First-principles data

| crystal | case | functional | remark | homogeneous-switching coercive field from the path's steepest slope, forward [MV/cm] | intrinsic Ec from the steepest slope of the path (backward) [MV/cm] |
|---|---|---|---|---|---|
| polar o-HfO₂ with 6.25% of the cations replaced by Ce | (001) film with εxx = εyy = -3% in the film plane, one Hf₃₀Ce₂O₆₄ SQS supercell, homogeneous reversal via space group Pbcm, O atoms traversing the cation planes | r²SCAN | the same calculation in r2SCAN+rVV10 missed its lab check; real films switch at far lower fields | 19.4 | 19.3 |
| polar Pca2₁ phase of HfO₂ with 6.25 cat.% Fe and compensating vacancies on 1.56% of O sites | zero stress, one Hf₃₀Fe₂O₆₃ SQS supercell, coherent switching path through the t-phase | DFT-LDA | the same calculation in r2SCAN+rVV10 missed its lab check; the tetragonal structure is distorted; real films switch at far lower fields | 15.7 | 14.6 |
| polar o-ZrO₂ with 6.25% of the cations replaced by Ge | (001) epitaxial film, biaxial strain of -1%, alloy modelled by one Zr₃₀Ge₂O₆₄ SQS, spatially uniform switching via a tetragonal structure | r²SCAN | the same calculation in r2SCAN+rVV10 missed its lab check; real films switch at far lower fields | 9.2 | 7.0 |
| polar o-ZrO₂ with 6.25% of the cations replaced by Te | fully relaxed at zero stress, one Zr₃₀Te₂O₆₄ special quasirandom structure, uniform switching path that exchanges the polar and spacer layers | r²SCAN+rVV10 | this method missed its lab check; the saddle didn't fully converge; another path to the same state is lower; real films switch at far lower fields | 16.3 | 16.4 |
| polar orthorhombic (Pca21) ZrO2 with Sr on 3.12% of the cation sites and compensating vacancies on 1.56% of the O sites | (111) film at -1% biaxial strain, one quasi-random Zr31SrO63 cell, uniform polarization reversal with oxygen crossing the cation planes, through Pbcm | DFT-LDA | the same calculation in r2SCAN+rVV10 missed its lab check; real films switch at far lower fields | 16.5 | 15.5 |
| zinc- and zirconium-codoped wurtzite AlN, with 8.33% and 8.33% of cation sites occupied, respectively | unstressed, one Al₄₀Zn₄Zr₄N₄₈ SQS, uniform polarity inversion across the flat-layer hexagonal state | r²SCAN | the same calculation in r2SCAN+rVV10 missed its lab check; real films switch at far lower fields | 25.7 | 25.6 |
| polar o-Hf₀.₅Zr₀.₅O₂ with 3.12% of the cations replaced by Ti | zero stress, one Zr₁₆Hf₁₅TiO₆₄ SQS supercell, coherent switching path through the t-phase | DFT-LDA | the same calculation in r2SCAN+rVV10 missed its lab check; real films switch at far lower fields | 14.2 | 13.9 |
| polar Pca2₁ phase of Hf₀.₅Zr₀.₅O₂ with 3.12 cat.% Ca and compensating vacancies on 1.56% of O sites | (001) layer under equibiaxial strain of +2%, one Zr₁₆Hf₁₅CaO₆₃ special quasi-random cell, domain-wall-free switching with interchange of spacer and polar sublayers | r²SCAN+rVV10 | this method missed its lab check; the path passes a structure below both polar states; real films switch at far lower fields | 23.9 | 25.3 |
| cation-codoped polar orthorhombic HfO₂ containing Gd (3.12% of cation sites) and Nb (3.12% of cation sites) | fully relaxed, one Hf₃₀GdNbO₆₄ SQS, uniform shift-across (SA) switching path through Pbcm, O passing through the cation planes | DFT-LDA | the same calculation in r2SCAN+rVV10 missed its lab check; real films switch at far lower fields | 19.7 | 19.9 |
| wurtzite AlN with B on 6.25% of the cation sites | stress-free, one quasi-random Al45B3N48 cell, uniform polarization reversal through the layered hexagonal structure | r²SCAN+rVV10 | this method missed its lab check; real films switch at far lower fields | 33.5 | 33.6 |
| Al₀.₆₇Sc₀.₃₃N (wurtzite), La content 8.33% of cation sites | biaxially strained (+3%) (0001) film, single Al₂₈Sc₁₆La₄N₄₈ SQS, coherent polarization reversal through the layered hexagonal phase | r²SCAN+rVV10 | this method missed its lab check; real films switch at far lower fields | 16.0 | 16.7 |
| polar orthorhombic HfO₂ whose cation sites are 6.25% Gd and 3.12% Ti, with 1.56% of the O sites vacant to compensate | zero stress, one Hf₂₉Gd₂TiO₆₃ SQS supercell, coherent switching path through the t-phase | GGA-PBEsol | the same calculation in r2SCAN+rVV10 missed its lab check; the tetragonal structure is distorted; real films switch at far lower fields | 12.6 | 16.4 |
| Al₀.₈₃Sc₀.₁₇N (wurtzite), In content 8.33% of cation sites | unstressed, one Al₃₆Sc₈In₄N₄₈ SQS, uniform polarity inversion across the flat-layer hexagonal state | GGA-PBEsol | the same calculation in r2SCAN+rVV10 missed its lab check; real films switch at far lower fields | 20.0 | 19.5 |
| polar Pca2₁ phase of Hf₀.₅Zr₀.₅O₂ with 6.25 cat.% Gd and compensating vacancies on 1.56% of O sites | (001) film with εxx = εyy = +1% in the film plane, one Hf₁₅Zr₁₅Gd₂O₆₃ SQS supercell, homogeneous reversal via space group Pbcm, O atoms traversing the cation planes | r²SCAN+rVV10 | this method missed its lab check; real films switch at far lower fields | 16.6 | 15.9 |
| o-ZrO₂:Ce (Pca2₁, 12.5% of cations) with the dopants filling successive neighbouring cation planes stacked along [100] | uniform P → −P switching, O through the cation planes via Pbcm, unstressed Zr₂₈Ce₄O₆₄ cell | r²SCAN+rVV10 | this method missed its lab check; real films switch at far lower fields | 12.4 | 12.4 |
| GaN (wurtzite), B content 20.8% of cation sites | unstressed, one Ga₃₈B₁₀N₄₈ SQS, uniform polarity inversion across the flat-layer hexagonal state | r²SCAN | the same calculation in r2SCAN+rVV10 missed its lab check; real films switch at far lower fields | 39.1 | 37.4 |
| ZnO (wurtzite), Be content 4.17% of cation sites | unstressed, one Zn₄₆Be₂O₄₈ SQS, uniform polarity inversion across the flat-layer hexagonal state | r²SCAN+rVV10 | this method missed its lab check; real films switch at far lower fields | 20.3 | 20.3 |
| GaN (wurtzite), Sc content 50% of cation sites | biaxially strained (-2%) (0001) film, single Ga₂₄Sc₂₄N₄₈ SQS, coherent polarization reversal through the layered hexagonal phase | DFT-LDA | the same calculation in r2SCAN+rVV10 missed its lab check; real films switch at far lower fields | 20.8 | 20.6 |
| GaN (wurtzite), Sc content 33.3% of cation sites | biaxially strained (+1%) (0001) film, single Ga₃₂Sc₁₆N₄₈ SQS, coherent polarization reversal through the layered hexagonal phase | DFT-LDA | the same calculation in r2SCAN+rVV10 missed its lab check; real films switch at far lower fields | 21.3 | 21.3 |
| wurtzite Al₀.₇₅Sc₀.₂₅N with Zn on 6.25% of the cation sites and compensating vacancies on 2.08% of the N sites | unstressed, one Al₃₃Sc₁₂Zn₃N₄₇ SQS, uniform polarity inversion across the flat-layer hexagonal state | r²SCAN+rVV10 | this method missed its lab check; real films switch at far lower fields | 17.1 | 16.3 |
| cation-codoped polar orthorhombic HfO₂ containing Lu (6.25% of cation sites) and Nb (6.25% of cation sites) | fully relaxed, one Hf₂₈Lu₂Nb₂O₆₄ SQS, uniform shift-across (SA) switching path through Pbcm, O passing through the cation planes | r²SCAN | the same calculation in r2SCAN+rVV10 missed its lab check; real films switch at far lower fields | 18.2 | 18.1 |
| polar Pca2₁ phase of ZrO₂ with 3.12 cat.% Mn and compensating vacancies on 1.56% of O sites | fully relaxed, one Zr₃₁MnO₆₃ SQS, uniform shift-across (SA) switching path through Pbcm, O passing through the cation planes | DFT-LDA | the same calculation in r2SCAN+rVV10 missed its lab check; real films switch at far lower fields | 14.1 | 14.1 |
| polar Pca2₁ phase of ZrO₂ with 6.25 cat.% Gd and compensating vacancies on 1.56% of O sites | (001) epitaxial film, biaxial strain of -1%, alloy modelled by one Zr₃₀Gd₂O₆₃ SQS, spatially uniform switching via a tetragonal structure | DFT-LDA | the same calculation in r2SCAN+rVV10 missed its lab check; real films switch at far lower fields | 9.0 | 7.3 |
| magnesium- and titanium-codoped wurtzite AlN, with 8.33% and 8.33% of cation sites occupied, respectively | biaxially strained (0%) (0001) film, single Al₄₀Mg₄Ti₄N₄₈ SQS, coherent polarization reversal through the layered hexagonal phase | GGA-PBEsol | the same calculation in r2SCAN+rVV10 missed its lab check; real films switch at far lower fields | 27.2 | 26.1 |
| calcium- and hafnium-codoped wurtzite AlN, with 25% and 25% of cation sites occupied, respectively | unstressed, one Al₂₄Ca₁₂Hf₁₂N₄₈ SQS, uniform polarity inversion across the flat-layer hexagonal state | r²SCAN+rVV10 | this method missed its lab check; real films switch at far lower fields | 12.7 | 12.3 |
| polar orthorhombic ZrO₂ whose cation sites are 3.12% Al and 3.12% Sc, with 1.56% of the O sites vacant to compensate | fully relaxed at zero stress, one Zr₃₀AlScO₆₃ special quasirandom structure, uniform switching path that exchanges the polar and spacer layers | GGA-PBEsol | the same calculation in r2SCAN+rVV10 missed its lab check; real films switch at far lower fields | 7.0 | 5.5 |
| Ca-doped polar orthorhombic (Pca2_1) Hf₀.₅Zr₀.₅O₂ with Ca on 3.12% of cation sites, compensating vacancies on 1.56% and uncompensated vacancies on 1.56% of the O sites | zero stress, one Zr₁₆Hf₁₅CaO₆₂ SQS supercell, coherent switching path through the t-phase | GGA-PBEsol | the same calculation in r2SCAN+rVV10 missed its lab check; real films switch at far lower fields | 8.7 | 9.3 |
| polar orthorhombic (Pca21) Hf0.5Zr0.5O2 with Y on 6.25% of the cation sites and F on 3.12% of the anion sites | stress-free, one quasi-random Hf15Zr15Y2O62F2 cell, uniform polarization reversal through the tetragonal structure | r²SCAN | the same calculation in r2SCAN+rVV10 missed its lab check; real films switch at far lower fields | 12.8 | 11.8 |
| wurtzite AlN with B on 16.7% of the cation sites | (0001) film at -2% biaxial strain, one quasi-random Al40B8N48 cell, uniform polarization reversal through the layered hexagonal structure | GGA-PBEsol | the same calculation in r2SCAN+rVV10 missed its lab check; real films switch at far lower fields | 43.8 | 43.6 |
| wurtzite GaN with Mg on 25% of the cation sites and Ta on 12.5% of the cation sites | stress-free, one quasi-random Ga30Mg12Ta6N48 cell, uniform polarization reversal through the layered hexagonal structure | r²SCAN+rVV10 | this method missed its lab check; real films switch at far lower fields | 22.4 | 21.5 |
| polar o-Hf₀.₅Zr₀.₅O₂ with 6.25% of the cations replaced by Ce | (001) epitaxial film, biaxial strain of +1%, alloy modelled by one Hf₁₅Zr₁₅Ce₂O₆₄ SQS, spatially uniform switching via a tetragonal structure | r²SCAN+rVV10 | this method missed its lab check; the tetragonal structure is no minimum here, so the path may pass by others; real films switch at far lower fields | 11.8 | 11.7 |
| polar Pca2₁ phase of HfO₂ with 12.5 cat.% Dy and compensating vacancies on 3.12% of O sites | fully relaxed, one Hf₂₈Dy₄O₆₂ SQS, uniform shift-across (SA) switching path through Pbcm, O passing through the cation planes | GGA-PBEsol | the same calculation in r2SCAN+rVV10 missed its lab check; real films switch at far lower fields | 22.7 | 29.3 |